Formula  Case  Theory  Remark  Result
zero-bias MIM junction of FE Hf0.5Zr0.5O2(111) (Pca2_1) with Ru(0001) on both sides  6 cation planes thick, ordered alloy, hcp Ru strained to fit the film, abrupt single-domain model, polarization counted from cubic fluorite, with 1 O added for each outermost cation at its top interface, polarized toward the top interface, at the interface that the polarization points toward  r2SCAN+rVV10  not checked against measurements  distance between the film's outermost cation plane and the first electrode plane 3.47 Å; corrugation of the electrode plane nearest the film 0.18 Å; σ_Bader (electrode half next to the interface) 6.66 e/nm²; mean QTAIM charge of the outermost O atoms in the film -1.13 e; maximum O–cation rumpling at the film's termination (positive for O outward) 2.24 Å
zero-bias MIM junction of FE Hf0.5Zr0.5O2(001) (Pca2_1) with Mo(110) on both sides  8 cation planes thick, ordered alloy, at -2% biaxial strain, bcc Mo strained to fit the film, abrupt single-domain model, polarization counted from cubic fluorite, at the interface that the polarization points toward  r2SCAN+rVV10  not checked against measurements  distance between the film's outermost cation plane and the first electrode plane 2.59 Å; corrugation of the electrode plane nearest the film 0.36 Å; σ_Bader (electrode half next to the interface) -0.23 e/nm²; mean QTAIM charge of the outermost O atoms in the film -1.26 e; maximum O–cation rumpling at the film's termination (positive for O outward) 0.90 Å
Mo(110)/wz-Al0.67Sc0.33N(0001)/Mo(110) heterostructure under short-circuit conditions  8 cation planes thick, ordered alloy with zigzag chains of the rarer cation, bcc Mo strained to fit the film, abrupt single-domain model, with 2/3 N added for each outermost cation at its top interface, polarized toward the top interface, at the interface that the polarization points away from  r2SCAN+rVV10  not checked against measurements  distance between the film's outermost cation plane and the first electrode plane 2.55 Å; corrugation of the electrode plane nearest the film 0.29 Å; σ_Bader (electrode half next to the interface) 3.42 e/nm²; mean QTAIM charge of the outermost N atoms in the film -2.01 e; maximum N–cation rumpling at the film's termination (positive for N outward) 0.87 Å
P4mm PbTiO3(001) slab between two SrO-terminated SrRuO3(001) electrodes held at the same potential  17 cation planes thick, ending in TiO2, cubic perovskite SrRuO3 strained to fit the film, abrupt single-domain model, with Sn in place of all the outermost cations at its top interface, polarized toward the top interface, at the interface that the polarization points toward  r2SCAN+rVV10  not checked against measurements  distance between the film's outermost cation plane and the first electrode plane 2.15 Å; corrugation of the electrode plane nearest the film 0.26 Å; σ_Bader (electrode half next to the interface) -0.56 e/nm²; mean QTAIM charge of the outermost O atoms in the film -1.36 e; maximum O–cation rumpling at the film's termination (positive for O outward) -0.19 Å
short-circuited ZrB2/wz-Al0.75Sc0.25N/ZrB2 heterostructure (Zr-terminated electrodes, all layers (0001)-oriented)  8 cation planes thick, ordered alloy with zigzag chains of the rarer cation, AlB2-type ZrB2 strained to fit the film, abrupt single-domain model, at the interface that the polarization points toward  r2SCAN+rVV10  not checked against measurements  distance between the film's outermost cation plane and the first electrode plane 2.49 Å; corrugation of the electrode plane nearest the film 0.07 Å; σ_Bader (electrode half next to the interface) 3.22 e/nm²; mean QTAIM charge of the outermost N atoms in the film -2.29 e; maximum N–cation rumpling at the film's termination (positive for N outward) -0.40 Å
short-circuited TiN(111)/Hf0.5Zr0.5O2(001)/TiN(111) capacitor with a polar Pca2_1 film and Ti-terminated electrodes  8 cation planes thick, ordered alloy, rock-salt TiN strained to fit the film, abrupt single-domain model, polarization counted from cubic fluorite, with 1 O removed for each outermost cation at its top interface, polarized toward the top interface, at the interface that the polarization points toward  r2SCAN+rVV10  not checked against measurements; the film reconstructed here  distance between the film's outermost cation plane and the first electrode plane 2.54 Å; corrugation of the electrode plane nearest the film 0.09 Å; σ_Bader (electrode half next to the interface) 0.56 e/nm²
shorted thin-film capacitor of wurtzite-structured Ga0.67Sc0.33N(0001) with N-terminated NbN(111) as top and bottom electrodes  single-domain film 8 cation planes thick, atomically sharp contacts, less abundant cation ordered in zigzag chains, rock-salt NbN strained to match the film, interface at the head of the polarization vector  r2SCAN+rVV10  not checked against measurements; the electrode is strained by up to 6.2%; an electrode reconstructed  distance between the film's outermost cation plane and the first electrode plane 2.01 Å; corrugation of the electrode plane nearest the film 0.03 Å; σ_Bader (electrode half next to the interface) -2.83 e/nm²; mean QTAIM charge of the outermost N atoms in the film -1.68 e; maximum N–cation rumpling at the film's termination (positive for N outward) -0.56 Å
a shorted capacitor of tetragonal (P4mm) BaTiO3 (001) between Ir-ended IrAl(001) electrodes  16 cation planes thick, ending in TiO2 below and BaO above, CsCl-type IrAl strained to fit the film, abrupt single-domain model, polarized away from the top interface, at the interface that the polarization points toward  r2SCAN+rVV10  not checked against measurements; the electrode is strained by up to 6.2%  distance between the film's outermost cation plane and the first electrode plane 1.94 Å; corrugation of the electrode plane nearest the film 0.01 Å; σ_Bader (electrode half next to the interface) 0.53 e/nm²; mean QTAIM charge of the outermost O atoms in the film -1.17 e; maximum O–cation rumpling at the film's termination (positive for O outward) -0.13 Å
a shorted capacitor of polar (Pca21) Hf0.5Zr0.5O2 (001) between W(110) electrodes  8 cation planes thick, ordered alloy, bcc W strained to fit the film, abrupt single-domain model, polarization counted from cubic fluorite, with 1/2 N added for each outermost cation at its top interface, polarized toward the top interface, at the interface that the polarization points away from  r2SCAN+rVV10  not checked against measurements  distance between the film's outermost cation plane and the first electrode plane 2.80 Å; corrugation of the electrode plane nearest the film 0.23 Å; σ_Bader (electrode half next to the interface) 3.27 e/nm²; mean QTAIM charge of the outermost O atoms in the film -1.25 e; maximum O–cation rumpling at the film's termination (positive for O outward) 1.49 Å
shorted thin-film capacitor of wurtzite-structured Zn0.67Mg0.33O(0001) with Ta-terminated TaN(111) as top and bottom electrodes  8 cation planes thick, ordered alloy with zigzag chains of the rarer cation, rock-salt TaN strained to fit the film, single domain, at the interface that the polarization points toward  r2SCAN+rVV10  not checked against measurements; an interface reacted  distance between the film's outermost cation plane and the first electrode plane 2.71 Å; corrugation of the electrode plane nearest the film 0.17 Å; σ_Bader (electrode half next to the interface) 8.91 e/nm²; mean QTAIM charge of the outermost O atoms in the film -1.42 e; maximum O–cation rumpling at the film's termination (positive for O outward) 1.83 Å
Pt(111)/wz-Al0.67Sc0.33N(0001)/Pt(111) heterostructure under short-circuit conditions  16 cation planes thick, ordered alloy with zigzag chains of the rarer cation, fcc Pt strained to fit the film, abrupt single-domain model, at the interface that the polarization points away from  r2SCAN+rVV10  not checked against measurements  distance between the film's outermost cation plane and the first electrode plane 2.57 Å; corrugation of the electrode plane nearest the film 0.40 Å; σ_Bader (electrode half next to the interface) 0.63 e/nm²; mean QTAIM charge of the outermost N atoms in the film -1.82 e; maximum N–cation rumpling at the film's termination (positive for N outward) 0.50 Å
a shorted capacitor of wurtzite AlN (0001) between Hf(0001) electrodes  8 cation planes thick, hcp Hf strained to fit the film, single domain, at the interface that the polarization points away from  r2SCAN+rVV10  not checked against measurements; an interface reacted  distance between the film's outermost cation plane and the first electrode plane 2.22 Å; corrugation of the electrode plane nearest the film 0.00 Å; σ_Bader (electrode half next to the interface) 27.17 e/nm²; mean QTAIM charge of the outermost N atoms in the film -1.85 e; maximum N–cation rumpling at the film's termination (positive for N outward) 3.55 Å
short-circuited NbN(111)/HfO2(001)/NbN(111) capacitor with a polar Pca2_1 film and N-terminated electrodes  8 cation planes thick, rock-salt NbN strained to fit the film, abrupt single-domain model, polarization counted from cubic fluorite, at the interface that the polarization points away from  r2SCAN+rVV10  not checked against measurements; an electrode reconstructed; the film reconstructed here  distance between the film's outermost cation plane and the first electrode plane 3.33 Å; corrugation of the electrode plane nearest the film 2.47 Å; σ_Bader (electrode half next to the interface) 2.09 e/nm²; mean QTAIM charge of the outermost O atoms in the film -1.31 e; maximum O–cation rumpling at the film's termination (positive for O outward) 1.49 Å
W(110)/wz-AlN(0001)/W(110) heterostructure under short-circuit conditions  10 cation planes thick, bcc W strained to fit the film, abrupt single-domain model, at the interface that the polarization points toward  r2SCAN+rVV10  not checked against measurements  distance between the film's outermost cation plane and the first electrode plane 2.59 Å; corrugation of the electrode plane nearest the film 0.11 Å; σ_Bader (electrode half next to the interface) -4.58 e/nm²; mean QTAIM charge of the outermost N atoms in the film -2.39 e; maximum N–cation rumpling at the film's termination (positive for N outward) -0.60 Å
wurtzite-phase AlN (0001) layer between two grounded Co (0001) contacts  8 cation planes thick, hcp Co strained to fit the film, abrupt single-domain model, at the interface that the polarization points toward  r2SCAN+rVV10  not checked against measurements; an electrode reconstructed  distance between the film's outermost cation plane and the first electrode plane 2.39 Å; corrugation of the electrode plane nearest the film 0.24 Å; σ_Bader (electrode half next to the interface) -5.67 e/nm²; mean magnetic moment in the electrode's first plane 1.72 μB; mean QTAIM charge of the outermost N atoms in the film -2.39 e; maximum N–cation rumpling at the film's termination (positive for N outward) -0.63 Å
MFM capacitor of tetragonal (P4mm) BaTiO3 (001) with its Co-terminated CoAl(001) top and bottom electrodes shorted  17 cation planes thick, ending in BaO, CsCl-type CoAl strained to fit the film, abrupt single-domain model, at the interface that the polarization points toward  r2SCAN+rVV10  not checked against measurements  distance between the film's outermost cation plane and the first electrode plane 2.26 Å; corrugation of the electrode plane nearest the film 0.24 Å; σ_Bader (electrode half next to the interface) -0.10 e/nm²; mean QTAIM charge of the outermost O atoms in the film -1.25 e; maximum O–cation rumpling at the film's termination (positive for O outward) 0.07 Å